DFT results

With LC-ωPBE-D3(BJ)/SMD//B3LYP-D4, we obtain for aqueous-phase silicon–nitrogen bond hydrolysis assisted by NH3 in silicon nitride modeled as the SiF3-N(SiH3)2 cluster (3 further explicit waters, etchant at 1 mol/L, associative path) (remark: this method missed its lab check) a Gibbs energy of the reactant complex relative to the separated reactants (25 °C) of 35.4 kJ/mol, a Gibbs energy of the first intermediate relative to the separated reactants (adduct, 25 °C) of 3.1 kJ/mol, a Gibbs energy of the second intermediate relative to the separated reactants (adduct, 25 °C) of -44.3 kJ/mol, a Gibbs energy of the third transition state relative to the separated reactants (H transfer, 25 °C) of 10.0 kJ/mol, a Gibbs energy of the third intermediate relative to the separated reactants (adduct, 25 °C) of 3.0 kJ/mol and a Gibbs energy of the fourth transition state relative to the separated reactants (Si-N breaks and H transfer, 25 °C) of 2.2 kJ/mol.

With r2SCAN-D4/SMD//B3LYP-D4, we obtain for the wet-etch step in which aqueous HF2⁻ breaks the Si-O bond of the SiO2 cluster model SiF3-OSi(OH)F2 (3 further explicit waters, etchant at 1 mol/L, associative path) (remark: this method missed its lab check) a Gibbs energy of the reactant complex relative to the separated reactants (25 °C) of -0.1 kJ/mol, a Gibbs energy of the first transition state relative to the separated reactants (Si-F forms and 2 H transfers, 25 °C) of -2.2 kJ/mol, a Gibbs energy of the first intermediate relative to the separated reactants (adduct, 25 °C) of -46.6 kJ/mol, a Gibbs energy of the second transition state relative to the separated reactants (Si-F forms and H transfer, 25 °C) of -26.8 kJ/mol, a Gibbs energy of the second intermediate relative to the separated reactants (adduct, 25 °C) of -54.5 kJ/mol and a Gibbs energy of the third transition state relative to the separated reactants (Si-O breaks and H transfer, 25 °C) of -51.6 kJ/mol.

With ωB97M-V/SMD//B3LYP-D4, we obtain for the aqueous cleavage of the Si-N bond of Si(OH)-NH at a corner of the cage Si4(NH)6, whose other corners bear H (a cluster model of silicon nitride) by HF2⁻ (3 further explicit waters, etchant at 1 mol/L, direct path with no adduct) (remark: this method missed its lab check) a Gibbs energy of the reactant complex relative to the separated reactants (25 °C) of 13.1 kJ/mol, a Gibbs energy of the transition state relative to the separated reactants (Si-F forms and Si-N breaks, 25 °C) of 37.0 kJ/mol and a Gibbs energy of the product complex relative to the separated reactants (25 °C) of -100.8 kJ/mol.

Calculations on Si–O bond cleavage in Si(OH)2F-OSiH3 (a cluster model of SiO2) by HCl in aqueous solution (3 further explicit waters, etchant at 1 mol/L, its parts already together, direct path with no adduct) with r2SCAN-D4/SMD//B3LYP-D4 (remark: this method missed its lab check) yield a Gibbs energy of the reactant complex relative to the separated reactants (25 °C) of 8.3 kJ/mol, a Gibbs energy of the transition state relative to the separated reactants (Si-Cl forms, Si-O breaks and 2 H transfers, 25 °C) of 92.6 kJ/mol and a Gibbs energy of the product complex relative to the separated reactants (25 °C) of 60.0 kJ/mol.

With LC-ωPBE-D3(BJ)/SMD//B3LYP-D4, we obtain for the aqueous cleavage of the Si-C bond of Si(OH)3-CH2SiH3 (a cluster model of SiC or SiCO) by acid hydrolysis with H3O⁺ (6 further explicit waters, etchant at 1 mol/L, direct path with no adduct) (remark: this method missed its lab check; probably too high, as the hydronium must stay beside the bond) a Gibbs energy of the reactant complex relative to the separated reactants (25 °C) of 22.4 kJ/mol, a Gibbs energy of the first transition state relative to the separated reactants (H transfer, 25 °C) of 156.6 kJ/mol, a Gibbs energy of the intermediate relative to the separated reactants (with the bond whole, 25 °C) of 150.9 kJ/mol, a Gibbs energy of the second transition state relative to the separated reactants (Si-O forms and Si-C breaks, 25 °C) of 157.7 kJ/mol and a Gibbs energy of the product complex relative to the separated reactants (25 °C) of -40.4 kJ/mol.

With ωB97M-V/SMD//B3LYP-D4, we obtain for the H3PO4-assisted attack of water on Si(OH)3-OSn(OH)3 (a cluster representing tin silicate) that breaks the Si–O bond in aqueous solution (3 further explicit waters, etchant at 1 mol/L, associative path) (remark: this method missed its lab check; includes the metal's uptake of water; the metal may hold too few waters; forms with a further bridge, which can be much lower, were left out) a Gibbs energy of the reactant complex relative to the separated reactants (25 °C) of -41.1 kJ/mol, a Gibbs energy of the first transition state relative to the separated reactants (Si-O forms, 25 °C) of 18.2 kJ/mol, a Gibbs energy of the first intermediate relative to the separated reactants (adduct, 25 °C) of 12.6 kJ/mol, a Gibbs energy of the second transition state relative to the separated reactants (H transfer, 25 °C) of 17.5 kJ/mol, a Gibbs energy of the second intermediate relative to the separated reactants (adduct, 25 °C) of 16.2 kJ/mol and a Gibbs energy of the third intermediate relative to the separated reactants (adduct, 25 °C) of 0.6 kJ/mol.

With ωB97M-V/C-PCM//B3LYP-D4, we obtain for the H3PO4-assisted hydrolysis of the Si–N bond of Si(OH)2-NH in the Si(OH)2NH(SiH2NH)2 ring (a silicon nitride cluster model) in aqueous solution (3 further explicit waters, etchant at 1 mol/L, associative path) (remark: this method missed its lab check) a Gibbs energy of the reactant complex relative to the separated reactants (25 °C) of 11.1 kJ/mol, a Gibbs energy of the first transition state relative to the separated reactants (Si-O forms, 25 °C) of 49.5 kJ/mol, a Gibbs energy of the first intermediate relative to the separated reactants (adduct, 25 °C) of 29.4 kJ/mol, a Gibbs energy of the second intermediate relative to the separated reactants (adduct, 25 °C) of 21.0 kJ/mol, a Gibbs energy of the third transition state relative to the separated reactants (H transfer, 25 °C) of 39.8 kJ/mol and a Gibbs energy of the third intermediate relative to the separated reactants (adduct, 25 °C) of 26.9 kJ/mol.

Calculations on the aqueous cleavage of the Hf-O bond of Hf(OH)3-OAl(OH)2(H2O) (a cluster model of doped or mixed HfO2) by HCl (3 further explicit waters, etchant at 1 mol/L, its parts already together, a path on which the metal first binds the new group) with ωB97M-V/C-PCM//B3LYP-D4 (remark: this method missed its lab check; includes the metal's uptake of water; the metal may hold too few waters; forms with a further bridge, which can be much lower, were left out) yield a Gibbs energy of the reactant complex relative to the separated reactants (25 °C) of -130.8 kJ/mol, a Gibbs energy of the first transition state relative to the separated reactants (Hf-Cl forms, 25 °C) of -102.1 kJ/mol, a Gibbs energy of the intermediate relative to the separated reactants (with the bond whole and a new group other than water on the metal, 25 °C) of -140.2 kJ/mol, a Gibbs energy of the second transition state relative to the separated reactants (Hf-O breaks, 25 °C) of -80.2 kJ/mol and a Gibbs energy of the product complex relative to the separated reactants (25 °C) of -131.4 kJ/mol.

With PBE0-D3(BJ)/SMD//B3LYP-D4, we obtain for the aqueous cleavage of the Si-O bond of Si(CH2NH2)(OH)2-OSiH3 (a cluster model of a low-k film or a silane's monolayer) by F⁻ (3 further explicit waters, etchant at 1 mol/L, associative path) (remark: this method missed its lab check) a Gibbs energy of the reactant complex relative to the separated reactants (25 °C) of -12.2 kJ/mol, a Gibbs energy of the first transition state relative to the separated reactants (Si-F forms, 25 °C) of 18.5 kJ/mol, a Gibbs energy of the intermediate relative to the separated reactants (adduct, 25 °C) of 11.0 kJ/mol, a Gibbs energy of the second transition state relative to the separated reactants (Si-O breaks, 25 °C) of 38.3 kJ/mol and a Gibbs energy of the product complex relative to the separated reactants (25 °C) of -0.7 kJ/mol.

Calculations on the aqueous cleavage of the Si-Si bond of Si(OH)3-SiH2BH3⁻ (a cluster model of boron-doped silicon) by HF (3 further explicit waters, etchant at 1 mol/L, associative path) with DLPNO-CCSD(T)/CBS//B3LYP-D4 plus ωB97M-V/SMD solvation (remark: this method missed its lab check) yield a Gibbs energy of the reactant complex relative to the separated reactants (25 °C) of 20.3 kJ/mol, a Gibbs energy of the first transition state relative to the separated reactants (Si-F forms, 25 °C) of 102.8 kJ/mol, a Gibbs energy of the intermediate relative to the separated reactants (adduct, 25 °C) of 73.2 kJ/mol, a Gibbs energy of the second transition state relative to the separated reactants (Si-Si breaks and 2 H transfers, 25 °C) of 180.0 kJ/mol and a Gibbs energy of the product complex relative to the separated reactants (25 °C) of -122.4 kJ/mol.

Calculations on the solution-phase oxidation by HO2⁻ of the Ge–Si linkage in Ge(SiH3)(OH)2–SiH3 (a cluster mimicking SiGe, with water as solvent) (1 further explicit water, etchant at 1 mol/L, multistep oxidation) with PBE0-D3(BJ)/SMD//B3LYP-D4 (remark: this method missed its lab check; with so few waters the separated reactants lie too high, so the etchant seems too reactive) yield a Gibbs energy of the reactant complex relative to the separated reactants (25 °C) of 2.0 kJ/mol, a Gibbs energy of the first transition state relative to the separated reactants (Si-O forms, 25 °C) of 13.9 kJ/mol, a Gibbs energy of the first intermediate relative to the separated reactants (with the bond whole, 25 °C) of -15.8 kJ/mol, a Gibbs energy of the second intermediate relative to the separated reactants (with the bond broken and nothing in its place, 25 °C) of -15.3 kJ/mol, a Gibbs energy of the third transition state relative to the separated reactants (Ge-O forms and O-O breaks, 25 °C) of 15.4 kJ/mol and a Gibbs energy of the product complex relative to the separated reactants (25 °C) of -447.8 kJ/mol.

Calculations on Si–Si bond scission by OH⁻ in water for the silicon model cluster Si(SiH3)2(OH)–SiH3 (3 further explicit waters, etchant at 1 mol/L, associative path) with ωB97M-V/C-PCM//B3LYP-D4 (remark: this method missed its lab check) yield a Gibbs energy of the reactant complex relative to the separated reactants (25 °C) of -19.6 kJ/mol, a Gibbs energy of the first transition state relative to the separated reactants (Si-O forms and H transfer, 25 °C) of 32.9 kJ/mol, a Gibbs energy of the first intermediate relative to the separated reactants (adduct, 25 °C) of 3.2 kJ/mol, a Gibbs energy of the second transition state relative to the separated reactants (Si-Si breaks, 25 °C) of 20.1 kJ/mol, a Gibbs energy of the second intermediate relative to the separated reactants (with the bond broken and a new group on the center, 25 °C) of -5.6 kJ/mol and a Gibbs energy of the third transition state relative to the separated reactants (H transfer, 25 °C) of -3.3 kJ/mol.

Calculations on the aqueous cleavage of the Si-O bond of Si(OSiH3)(OH)2-OSiH3 (a cluster model of SiO2) by HF (no further explicit waters, etchant at 1 mol/L, associative path) with LC-ωPBE-D3(BJ)/SMD//B3LYP-D4 (remark: this method missed its lab check) yield a Gibbs energy of the reactant complex relative to the separated reactants (25 °C) of 9.4 kJ/mol, a Gibbs energy of the first transition state relative to the separated reactants (Si-F forms and H transfer, 25 °C) of 101.9 kJ/mol, a Gibbs energy of the intermediate relative to the separated reactants (adduct, 25 °C) of 14.1 kJ/mol, a Gibbs energy of the second transition state relative to the separated reactants (Si-O breaks and H transfer, 25 °C) of 97.1 kJ/mol and a Gibbs energy of the product complex relative to the separated reactants (25 °C) of -1.3 kJ/mol.

With PBE0-D3(BJ)/SMD//B3LYP-D4, we obtain for the wet-etch step in which aqueous HF2⁻ breaks the Si-O bond of the SiO2 cluster model Si(OSiH3)2(OH)-OH (3 further explicit waters, etchant at 1 mol/L, associative path) (remark: this method missed its lab check) a Gibbs energy of the reactant complex relative to the separated reactants (25 °C) of 7.9 kJ/mol, a Gibbs energy of the first transition state relative to the separated reactants (Si-F forms, 25 °C) of 56.1 kJ/mol, a Gibbs energy of the first intermediate relative to the separated reactants (adduct, 25 °C) of 33.8 kJ/mol, a Gibbs energy of the second transition state relative to the separated reactants (2 H transfers, 25 °C) of 42.8 kJ/mol, a Gibbs energy of the second intermediate relative to the separated reactants (adduct, 25 °C) of 38.8 kJ/mol and a Gibbs energy of the product complex relative to the separated reactants (25 °C) of 12.8 kJ/mol.

With ωB97M-V/SMD//B3LYP-D4, we obtain for the aqueous cleavage of the Sn-O bond of Sn(CH3)(OH)2-OSn(OH)2CH3 (a cluster model of a tin-oxo resist) by HO2⁻ (keeping its O-O bond) (3 further explicit waters, etchant at 1 mol/L, a path on which the metal first binds the new group) (remark: this method missed its lab check; includes the metal's uptake of water; the metal may hold too few waters; forms with a further bridge, which can be much lower, were left out) a Gibbs energy of the reactant complex relative to the separated reactants (25 °C) of -35.0 kJ/mol, a Gibbs energy of the first transition state relative to the separated reactants (Sn-O forms, 25 °C) of -24.8 kJ/mol, a Gibbs energy of the first intermediate relative to the separated reactants (with the bond whole and a new group other than water on the metal, 25 °C) of -34.7 kJ/mol, a Gibbs energy of the second transition state relative to the separated reactants (2 H transfers, 25 °C) of -16.1 kJ/mol, a Gibbs energy of the second intermediate relative to the separated reactants (with the bond whole and a new group other than water on the metal, 25 °C) of -48.9 kJ/mol and a Gibbs energy of the product complex relative to the separated reactants (25 °C) of -22.3 kJ/mol.

With PBE0-D3(BJ)/SMD//B3LYP-D4, we obtain for the attack of HF(aq) that breaks the Si–N bond of Si(NHSiH3)(NH2)2-NHSiH3 (a cluster representing silicon nitride) (3 further explicit waters, etchant at 1 mol/L, associative path) (remark: this method missed its lab check) a Gibbs energy of the reactant complex relative to the separated reactants (25 °C) of -3.2 kJ/mol, a Gibbs energy of the first transition state relative to the separated reactants (Si-F forms, 25 °C) of 19.4 kJ/mol, a Gibbs energy of the first intermediate relative to the separated reactants (adduct, 25 °C) of -42.9 kJ/mol, a Gibbs energy of the second intermediate relative to the separated reactants (adduct, 25 °C) of 18.2 kJ/mol, a Gibbs energy of the third intermediate relative to the separated reactants (adduct, 25 °C) of -6.6 kJ/mol and a Gibbs energy of the product complex relative to the separated reactants (25 °C) of -67.9 kJ/mol.

Calculations on the aqueous cleavage of the Ge-Si bond of GeHF2-SiH3 (a cluster model of SiGe) by F⁻ (3 further explicit waters, etchant at 1 mol/L, associative path) with r2SCAN-D4/SMD//B3LYP-D4 (remark: this method missed its lab check) yield a Gibbs energy of the reactant complex relative to the separated reactants (25 °C) of 31.8 kJ/mol, a Gibbs energy of the first intermediate relative to the separated reactants (adduct, 25 °C) of 1.5 kJ/mol, a Gibbs energy of the second transition state relative to the separated reactants (Ge-O forms, 25 °C) of 52.9 kJ/mol, a Gibbs energy of the second intermediate relative to the separated reactants (adduct, 25 °C) of 47.3 kJ/mol, a Gibbs energy of the third transition state relative to the separated reactants (Ge-Si breaks, 25 °C) of 136.2 kJ/mol and a Gibbs energy of the third intermediate relative to the separated reactants (with the bond broken and a new group on the center, 25 °C) of 118.8 kJ/mol.

With r2SCAN-D4/SMD//B3LYP-D4, we obtain for the splitting of the silicon–hydrogen bond of Si(GeH3)2F–H (a cluster mimicking SiGe) by the OH⁻ anion in water (3 further explicit waters, etchant at 1 mol/L, associative path) (remark: this method missed its lab check) a Gibbs energy of the reactant complex relative to the separated reactants (25 °C) of 37.3 kJ/mol, a Gibbs energy of the intermediate relative to the separated reactants (adduct, 25 °C) of -24.0 kJ/mol, a Gibbs energy of the second transition state relative to the separated reactants (Si-H breaks and 2 H transfers, 25 °C) of 18.1 kJ/mol and a Gibbs energy of the product complex relative to the separated reactants (25 °C) of -100.2 kJ/mol.

Calculations on H3PO4-mediated aqueous Si–O bond hydrolysis in the Si(OSiH3)2(NH2)-OSiH3 cluster model of SiO_xN_y (3 further explicit waters, etchant at 1 mol/L, associative path) with ωB97M-V/C-PCM//B3LYP-D4 (remark: this method missed its lab check) yield a Gibbs energy of the reactant complex relative to the separated reactants (25 °C) of 32.0 kJ/mol, a Gibbs energy of the first transition state relative to the separated reactants (Si-O forms, 25 °C) of 39.5 kJ/mol, a Gibbs energy of the first intermediate relative to the separated reactants (adduct, 25 °C) of 20.7 kJ/mol, a Gibbs energy of the second transition state relative to the separated reactants (H transfer, 25 °C) of 32.7 kJ/mol, a Gibbs energy of the second intermediate relative to the separated reactants (adduct, 25 °C) of 3.7 kJ/mol and a Gibbs energy of the third transition state relative to the separated reactants (Si-O breaks and H transfer, 25 °C) of 30.4 kJ/mol.

Calculations on the aqueous cleavage of the Si-O bond of SiF2-O in the ring SiF2O(SiH2O) (a cluster model of strained SiO2) by F⁻ (3 further explicit waters, etchant at 1 mol/L, associative path) with DLPNO-CCSD(T)/CBS//B3LYP-D4 plus ωB97M-V/SMD solvation (remark: this method missed its lab check) yield a Gibbs energy of the reactant complex relative to the separated reactants (25 °C) of 41.2 kJ/mol, a Gibbs energy of the intermediate relative to the separated reactants (adduct, 25 °C) of -72.1 kJ/mol, a Gibbs energy of the second transition state relative to the separated reactants (Si-O breaks, 25 °C) of -55.5 kJ/mol and a Gibbs energy of the product complex relative to the separated reactants (25 °C) of -136.1 kJ/mol.

With r2SCAN-D4/SMD//B3LYP-D4, we obtain for the aqueous cleavage of the Sn-O bond of Sn(CH3)(OH)2-OSn(OH)2CH3 (a cluster model of a tin-oxo resist) by oxalic acid (3 further explicit waters, etchant at 1 mol/L, a path on which the metal first binds the new group) (remark: this method missed its lab check; includes the metal's uptake of water; the metal may hold too few waters; forms with a further bridge, which can be much lower, were left out) a Gibbs energy of the reactant complex relative to the separated reactants (25 °C) of -26.8 kJ/mol, a Gibbs energy of the first intermediate relative to the separated reactants (with the bond whole and a new group other than water on the metal, 25 °C) of -35.1 kJ/mol, a Gibbs energy of the second transition state relative to the separated reactants (Sn-O forms, 25 °C) of -19.8 kJ/mol, a Gibbs energy of the second intermediate relative to the separated reactants (with the bond whole and a new group other than water on the metal, 25 °C) of -73.6 kJ/mol, a Gibbs energy of the third transition state relative to the separated reactants (2 H transfers, 25 °C) of -60.9 kJ/mol and a Gibbs energy of the third intermediate relative to the separated reactants (with the bond whole and a new group other than water on the metal, 25 °C) of -75.0 kJ/mol.

With r2SCAN-D4/SMD//B3LYP-D4, we obtain for the aqueous cleavage of the Si-O bond of Si(OH)3-OSi(OH)F2 (a cluster model of SiO2) by F⁻ (3 further explicit waters, etchant at 1 mol/L, associative path) (remark: this method missed its lab check) a Gibbs energy of the reactant complex relative to the separated reactants (25 °C) of -20.2 kJ/mol, a Gibbs energy of the first transition state relative to the separated reactants (Si-F forms, 25 °C) of 21.3 kJ/mol, a Gibbs energy of the intermediate relative to the separated reactants (adduct, 25 °C) of -7.6 kJ/mol, a Gibbs energy of the second transition state relative to the separated reactants (Si-O breaks, 25 °C) of 20.9 kJ/mol and a Gibbs energy of the product complex relative to the separated reactants (25 °C) of -9.7 kJ/mol.

Calculations on hydrolytic cleavage of the silicon–oxygen bond of the SiO2 model compound Si(OSiH3)F2-OSiH3 by H2O in an aqueous medium (3 further explicit waters, in pure water, associative path) with ωB97M-V/C-PCM//B3LYP-D4 (remark: this method missed its lab check) yield a Gibbs energy of the reactant complex relative to the separated reactants (25 °C) of 26.2 kJ/mol, a Gibbs energy of the first transition state relative to the separated reactants (Si-O forms, 25 °C) of 41.9 kJ/mol, a Gibbs energy of the first intermediate relative to the separated reactants (adduct, 25 °C) of 32.0 kJ/mol, a Gibbs energy of the second intermediate relative to the separated reactants (adduct, 25 °C) of 48.6 kJ/mol, a Gibbs energy of the third transition state relative to the separated reactants (H transfer, 25 °C) of 48.2 kJ/mol and a Gibbs energy of the third intermediate relative to the separated reactants (adduct, 25 °C) of 44.2 kJ/mol.

Calculations on the aqueous cleavage of the Ge-O bond of GeCl(OH)2-OGeH3 (a cluster model of GeO2) by H3PO4 (3 further explicit waters, etchant at 1 mol/L, associative path) with ωB97M-V/SMD//B3LYP-D4 (remark: this method missed its lab check) yield a Gibbs energy of the reactant complex relative to the separated reactants (25 °C) of 15.9 kJ/mol, a Gibbs energy of the first transition state relative to the separated reactants (Ge-O forms, 25 °C) of 23.1 kJ/mol, a Gibbs energy of the first intermediate relative to the separated reactants (adduct, 25 °C) of 12.6 kJ/mol, a Gibbs energy of the second transition state relative to the separated reactants (H transfer, 25 °C) of 21.3 kJ/mol, a Gibbs energy of the second intermediate relative to the separated reactants (adduct, 25 °C) of 19.0 kJ/mol and a Gibbs energy of the product complex relative to the separated reactants (25 °C) of 42.5 kJ/mol.